Crystal & Case & Method & Remark & Result \\
\hline
[MoO4]²⁻ + H4SiO4 ⇌ [MoO3(H2SiO4)]²⁻ + H2O in water & ligand, in any protonation state: silicate & PBE0-D3(BJ)/SMD//B3LYP-D4 with 12 explicit outer waters & not checked against measurements, and ωB97M-V/SMD's mean absolute error on binding constants is 1.8 log units & logarithm of the equilibrium constant (log_10 K) at 25 °C -5.0 \\
[PtCl(OH)5]²⁻ + H⁺ + Cl⁻ ⇌ [PtCl2(OH)4]²⁻ + H2O in water & - & ωB97M-V/SMD//B3LYP-D4 with no outer waters and a literature proton hydration energy & not checked against measurements, and ωB97M-V/SMD's mean absolute error on binding constants is 8.1 log units & logarithm of the equilibrium constant (log_10 K) at 25 °C 13.5; standard Gibbs free energy change for the reaction at 25 °C -77.2 kJ mol⁻¹ \\
solution-phase exchange [AsO2(OH)2]⁻ + C2H4O2 ⇄ [AsO2(C2H3O2)(OH)]⁻ + H2O (solvent: water) & ligand, in any protonation state: acetate & ωB97M-V/SMD//B3LYP-D4 with no outer waters & not checked against measurements, and ωB97M-V/SMD's mean absolute error on binding constants is 8.1 log units & logarithm of the equilibrium constant (log_10 K) at 25 °C -4.0; standard Gibbs free energy change for the reaction at 25 °C 22.9 kJ mol⁻¹ \\
the aqueous equilibrium [TeO(OH)5]⁻ + C3H4O4 ⇌ [Te(C3H2O4)(OH)5]⁻ + H2O & ligand, in any protonation state: malonate & LC-ωPBE-D3(BJ)/SMD//B3LYP-D4 with no outer waters & not checked against measurements, and ωB97M-V/SMD's mean absolute error on binding constants is 8.1 log units & logarithm of the equilibrium constant (log_10 K) at 25 °C 2.2 \\
solution-phase exchange [VOF3(OH)(H2O)]⁻ + HF ⇄ [VOF4(H2O)]⁻ + H2O (solvent: water) & - & LC-ωPBE-D3(BJ)/SMD//B3LYP-D4 with no outer waters & not checked against measurements, and ωB97M-V/SMD's mean absolute error on binding constants is 8.1 log units & logarithm of the equilibrium constant (log_10 K) at 25 °C 7.6 \\
reaction of [Si(OH)4] with C3H4O4 in water to give [Si(C3H3O4)(OH)3] and H2O & ligand, in any protonation state: malonate & LC-ωPBE-D3(BJ)/SMD//B3LYP-D4 with no outer waters & not checked against measurements, and ωB97M-V/SMD's mean absolute error on binding constants is 8.1 log units & logarithm of the equilibrium constant (log_10 K) at 25 °C -4.3 \\
uptake of dissolved H2O2 by the aqueous [VO2(H2O)4]⁺ cation to form [VO(O2)(H2O)4]⁺ with loss of one H2O & ligand, in any protonation state: peroxide & ωB97M-V/SMD//B3LYP-D4 with no outer waters & not checked against measurements, and ωB97M-V/SMD's mean absolute error on binding constants is 8.1 log units & logarithm of the equilibrium constant (log_10 K) at 25 °C 6.5; standard Gibbs free energy change for the reaction at 25 °C -37.1 kJ mol⁻¹ \\
aqueous equilibrium [Hf(OH)2(H2O)6]²⁺ + HSO4⁻ + H⁺ ⇌ [Hf(SO4)(H2O)7]²⁺ + H2O & ligand, in any protonation state: sulfate & ωB97M-V/SMD//B3LYP-D4 with 12 explicit outer waters & not checked against measurements, and ωB97M-V/SMD's mean absolute error on binding constants is 1.8 log units & logarithm of the equilibrium constant (log_10 K) at 25 °C 9.3; standard Gibbs free energy change for the reaction at 25 °C -52.8 kJ mol⁻¹ \\
[HfCl2(OH)4]²⁻ + H⁺ + Cl⁻ ⇌ [HfCl3(OH)3]²⁻ + H2O in water & - & ωB97M-V/SMD//B3LYP-D4 with 12 explicit outer waters plus a DLPNO-CCSD(T) correction found without them & not checked against measurements, and ωB97M-V/SMD's mean absolute error on binding constants is 1.8 log units & logarithm of the equilibrium constant (log_10 K) at 25 °C 4.0 \\
the aqueous equilibrium [TiO(C2O4)(OH)2]²⁻ + C2H2O4 ⇌ [Ti(C2O4)2(OH)2]²⁻ + H2O & ligand, in any protonation state: oxalate & r2SCAN-D4/SMD//B3LYP-D4 with 12 explicit outer waters & not checked against measurements, and ωB97M-V/SMD's mean absolute error on binding constants is 1.8 log units & logarithm of the equilibrium constant (log_10 K) at 25 °C 12.5 \\
reaction of [WO2(OH)2(H2O)2] with H3PO4 in water to give [WO2(H2PO4)(OH)(H2O)2] and H2O & ligand, in any protonation state: phosphate & ωB97M-V/C-PCM//B3LYP-D4 with no outer waters & not checked against measurements, and ωB97M-V/SMD's mean absolute error on binding constants is 8.1 log units & logarithm of the equilibrium constant (log_10 K) at 25 °C 2.6 \\
aqueous equilibrium [TiO(H2O)5]²⁺ + HSO4⁻ + H⁺ ⇌ [Ti(SO4)(H2O)5]²⁺ + H2O & ligand, in any protonation state: sulfate & LC-ωPBE-D3(BJ)/SMD//B3LYP-D4 with no outer waters and a literature proton hydration energy & not checked against measurements, and ωB97M-V/SMD's mean absolute error on binding constants is 8.1 log units & logarithm of the equilibrium constant (log_10 K) at 25 °C -13.9 \\
addition of neutral H4SiO4 to [ReO3(OH)(H2O)] yielding [ReO3(H3SiO4)(H2O)2] in aqueous medium & ligand, in any protonation state: silicate & r2SCAN-D4/SMD//B3LYP-D4 with no outer waters & not checked against measurements, and ωB97M-V/SMD's mean absolute error on binding constants is 8.1 log units & logarithm of the equilibrium constant (log_10 K) at 25 °C -2.2 \\
solution-phase exchange [TaO(OH)4(H2O)]⁻ + H2O2 ⇄ [Ta(O2)(OH)4(H2O)]⁻ + H2O (solvent: water) & ligand, in any protonation state: peroxide & ωB97M-V/SMD//B3LYP-D4 with 12 explicit outer waters plus a DLPNO-CCSD(T) correction found without them & not checked against measurements, and ωB97M-V/SMD's mean absolute error on binding constants is 1.8 log units & logarithm of the equilibrium constant (log_10 K) at 25 °C 6.2 \\
aqueous-phase complexation reaction Hf(OH)4(H2O)2 + HCO3⁻ + H⁺ ⇌ Hf(CO3)(OH)2(H2O)3 + H2O & ligand, in any protonation state: carbonate & ωB97M-V/SMD//B3LYP-D4 with 12 explicit outer waters plus a DLPNO-CCSD(T) correction found without them & not checked against measurements, and ωB97M-V/SMD's mean absolute error on binding constants is 1.8 log units & logarithm of the equilibrium constant (log_10 K) at 25 °C 12.0 \\
aqueous equilibrium [MoO3(OH)]⁻ + C9H7NO ⇌ [MoO3(C9H6NO)(H2O)]⁻ & ligand, in any protonation state: 8-hydroxyquinolinate & r2SCAN-D4/SMD//B3LYP-D4 with 12 explicit outer waters & not checked against measurements, and ωB97M-V/SMD's mean absolute error on binding constants is 1.8 log units & logarithm of the equilibrium constant (log_10 K) at 25 °C 5.1 \\
aqueous-phase complexation reaction TaO(OH)3(H2O)2 + CH3O3S⁻ + H⁺ ⇌ Ta(CH3O3S)(OH)4(H2O) + H2O & ligand, in any protonation state: methanesulfonate & r2SCAN-D4/SMD//B3LYP-D4 with no outer waters and a literature proton hydration energy & not checked against measurements, and ωB97M-V/SMD's mean absolute error on binding constants is 8.1 log units & logarithm of the equilibrium constant (log_10 K) at 25 °C 5.2 \\
solution-phase exchange [Sb(OH)6]⁻ + HF ⇄ [SbF(OH)5]⁻ + H2O (solvent: water) & - & DLPNO-CCSD(T)/CBS//B3LYP-D4 plus ωB97M-V/SMD solvation with no outer waters & not checked against measurements, and ωB97M-V/SMD's mean absolute error on binding constants is 8.1 log units & logarithm of the equilibrium constant (log_10 K) at 25 °C 8.2 \\
solution-phase exchange [TaF(OH)5]⁻ + HF ⇄ [TaF2(OH)4]⁻ + H2O (solvent: water) & - & ωB97M-V/SMD//B3LYP-D4 with no outer waters & not checked against measurements, and ωB97M-V/SMD's mean absolute error on binding constants is 8.1 log units & logarithm of the equilibrium constant (log_10 K) at 25 °C 10.5; standard Gibbs free energy change for the reaction at 25 °C -59.8 kJ mol⁻¹ \\
aqueous conversion of [TaO(OH)3(H2O)2] and C2H4O3 into [Ta(C2H2O3)(OH)3(H2O)] with elimination of 2 H2O & ligand, in any protonation state: glycolate & ωB97M-V/SMD//B3LYP-D4 with 12 explicit outer waters & not checked against measurements, and ωB97M-V/SMD's mean absolute error on binding constants is 1.8 log units & logarithm of the equilibrium constant (log_10 K) at 25 °C 6.2; standard Gibbs free energy change for the reaction at 25 °C -35.5 kJ mol⁻¹ \\
the aqueous equilibrium [Ge(OH)4] + Cl⁻ + H⁺ ⇌ [GeCl(OH)3] + H2O & - & PBE0-D3(BJ)/SMD//B3LYP-D4 with no outer waters and a literature proton hydration energy & not checked against measurements, and ωB97M-V/SMD's mean absolute error on binding constants is 8.1 log units & logarithm of the equilibrium constant (log_10 K) at 25 °C 6.2 \\
the aqueous equilibrium [PtCl5(OH)]²⁻ + Cl⁻ + H⁺ ⇌ [PtCl6]²⁻ + H2O & - & r2SCAN-D4/SMD//B3LYP-D4 with 12 explicit outer waters & not checked against measurements, and ωB97M-V/SMD's mean absolute error on binding constants is 1.8 log units & logarithm of the equilibrium constant (log_10 K) at 25 °C 2.2 \\
the aqueous equilibrium [B(OH)4]⁻ + H4SiO4 ⇌ [B(H3SiO4)(OH)3]⁻ + H2O & ligand, in any protonation state: silicate & ωB97M-V/SMD//B3LYP-D4 with 12 explicit outer waters & not checked against measurements, and ωB97M-V/SMD's mean absolute error on binding constants is 1.8 log units & logarithm of the equilibrium constant (log_10 K) at 25 °C 1.2; standard Gibbs free energy change for the reaction at 25 °C -6.9 kJ mol⁻¹ \\
aqueous-phase complexation reaction Hf(OH)4(H2O)2 + NCS⁻ + H⁺ ⇌ Hf(NCS)(OH)3(H2O)2 + H2O & ligand, in any protonation state: thiocyanate & DLPNO-CCSD(T)/CBS//B3LYP-D4 plus ωB97M-V/SMD solvation with no outer waters and a literature proton hydration energy & not checked against measurements, and ωB97M-V/SMD's mean absolute error on binding constants is 8.1 log units & logarithm of the equilibrium constant (log_10 K) at 25 °C 9.6 \\
solution-phase exchange [TaO(OH)4(H2O)]⁻ + C2H4O2 ⇄ [Ta(C2H3O2)(OH)5]⁻ + H2O (solvent: water) & ligand, in any protonation state: acetate & ωB97M-V/C-PCM//B3LYP-D4 with no outer waters & not checked against measurements, and ωB97M-V/SMD's mean absolute error on binding constants is 8.1 log units & logarithm of the equilibrium constant (log_10 K) at 25 °C 6.4 \\
reaction of [MoOF3(H2O)2] with HF in water to give [MoOF3(HF)(H2O)] and H2O & - & LC-ωPBE-D3(BJ)/SMD//B3LYP-D4 with no outer waters & not checked against measurements, and ωB97M-V/SMD's mean absolute error on binding constants is 8.1 log units & logarithm of the equilibrium constant (log_10 K) at 25 °C -5.1 \\
aqueous conversion of [WO(C6H4O2)(OH)2(H2O)] and C6H6O2 into [WO(C6H4O2)(C6H5O2)(OH)] with elimination of 2 H2O & ligand, in any protonation state: catecholate & ωB97M-V/C-PCM//B3LYP-D4 with no outer waters & not checked against measurements, and ωB97M-V/SMD's mean absolute error on binding constants is 8.1 log units & logarithm of the equilibrium constant (log_10 K) at 25 °C 0.3 \\
aqueous conversion of [NbO(OH)3(H2O)2] and C4H6O6 into [Nb(C4H4O6)(OH)3(H2O)] with elimination of 2 H2O & ligand, in any protonation state: L-tartrate & PBE0-D3(BJ)/SMD//B3LYP-D4 with no outer waters & not checked against measurements, and ωB97M-V/SMD's mean absolute error on binding constants is 8.1 log units & logarithm of the equilibrium constant (log_10 K) at 25 °C 7.7 \\
aqueous-phase complexation reaction Zr(OH)4(H2O)2 + NO3⁻ + H⁺ ⇌ Zr(NO3)(OH)3(H2O)2 + H2O & ligand, in any protonation state: nitrate & ωB97M-V/SMD//B3LYP-D4 with no outer waters and a literature proton hydration energy & not checked against measurements, and ωB97M-V/SMD's mean absolute error on binding constants is 8.1 log units & logarithm of the equilibrium constant (log_10 K) at 25 °C 3.5; standard Gibbs free energy change for the reaction at 25 °C -20.0 kJ mol⁻¹ \\
aqueous conversion of [WO2(OH)2(H2O)2] and C2H4O3 into [WO(C2H2O3)(OH)2(H2O)] with elimination of 2 H2O & ligand, in any protonation state: glycolate & ωB97M-V/SMD//B3LYP-D4 with no outer waters & not checked against measurements, and ωB97M-V/SMD's mean absolute error on binding constants is 8.1 log units & logarithm of the equilibrium constant (log_10 K) at 25 °C 4.5; standard Gibbs free energy change for the reaction at 25 °C -25.6 kJ mol⁻¹ \\
solution-phase exchange [CrO2F2(OH)]⁻ + HF ⇄ [CrO2F3]⁻ + H2O (solvent: water) & - & r2SCAN-D4/SMD//B3LYP-D4 with 12 explicit outer waters & not checked against measurements, and ωB97M-V/SMD's mean absolute error on binding constants is 1.8 log units & logarithm of the equilibrium constant (log_10 K) at 25 °C -1.3 \\
aqueous complex formation ([Hf(OH)2(H2O)6]^2+ + C2H4O2 = [Hf(C2H3O2)(OH)(H2O)4]^2+ + 3 H2O) & ligand, in any protonation state: acetate & LC-ωPBE-D3(BJ)/SMD//B3LYP-D4 with no outer waters & not checked against measurements, and ωB97M-V/SMD's mean absolute error on binding constants is 8.1 log units & logarithm of the equilibrium constant (log_10 K) at 25 °C 8.3 \\